Calculated properties

| formula | space group | functional | result |
|---|---|---|---|
| LiNbSiO<sub>5</sub> | C2/c | r²SCAN shifted to the HSE06 gap | n(589 nm) for E ⊥ bc 1.90; RI at 589 nm (along b) 1.94; refractive index n<sub>c</sub> at 589 nm 2.03 |
| KAs<sub>2</sub> | C2/m | r²SCAN+rVV10 shifted to the HSE06 gap | n(589 nm) for E ⊥ bc 2.77; RI at 589 nm (along b) 3.68; refractive index n<sub>c</sub> at 589 nm 3.73 |
| Ca<sub>2</sub>V<sub>2</sub>O<sub>7</sub> | P-1 | r²SCAN shifted to the HSE06 gap | refractive index (589 nm, 17° from c) 1.98; n(589 nm) at 50° from the a axis 2.08; 589 nm refractive index along an indicatrix axis inclined at 27° to b 2.08 |
| C<sub>17</sub>H<sub>17</sub>ClIN<sub>3</sub>O | Cc | r²SCAN+rVV10 shifted to the HSE06 gap | refractive index (589 nm, 35° from c) 1.71; RI at 589 nm (along b) 1.80; n(589 nm) at 10° from the a axis 1.87 |
| Rb<sub>2</sub>YbBr<sub>4</sub> | I4/mmm | r²SCAN+rVV10 shifted to the HSE06 gap | ordinary refractive index at 589 nm 1.70; refractive index n<sub>c</sub> at 589 nm 1.67 |
| La<sub>2</sub>PdN<sub>2</sub> | I4/mmm | r²SCAN shifted to the HSE06 gap | ordinary refractive index at 589 nm 3.36; refractive index n<sub>c</sub> at 589 nm 3.29 |
| LiFeGeO<sub>4</sub> | Imma | r²SCAN+U shifted to the HSE06 gap | RI at 589 nm (along a) 1.96; RI at 589 nm (along b) 2.02; refractive index n<sub>c</sub> at 589 nm 1.99 |
| NaCe<sub>2</sub>Ag<sub>3</sub>S<sub>6</sub> | C2/m | r²SCAN shifted to the HSE06 gap | refractive index (589 nm, 9° from c) 2.96; refractive index at 589 nm for light polarized almost perpendicular to the bc plane 3.38; RI at 589 nm (along b) 3.65 |
| WMo<sub>3</sub>Te<sub>4</sub>Se<sub>4</sub> | P3m1 | r²SCAN shifted to the HSE06 gap with spin–orbit coupling | ordinary refractive index at 589 nm 4.81; refractive index n<sub>c</sub> at 589 nm 3.73 |
| Tl2MnScO6 | P1 | r²SCAN shifted to the HSE06 gap | 589 nm refractive index along an indicatrix axis inclined at 67° to b 2.28; refractive index (589 nm, 21° from c) 2.44; n(589 nm) at 20° from the a axis 2.58 |
| Li<sub>2</sub>PdF<sub>5</sub> | Cmcm | r²SCAN shifted to the HSE06 gap | RI at 589 nm (along a) 2.48; RI at 589 nm (along b) 1.62; refractive index n<sub>c</sub> at 589 nm 1.66 |
| K3PuSb2Te6 | C2/m | r²SCAN+rVV10 shifted to the HSE06 gap | n(589 nm, E ⊥ ab) 2.95; RI at 589 nm (along a) 3.59; RI at 589 nm (along b) 3.65 |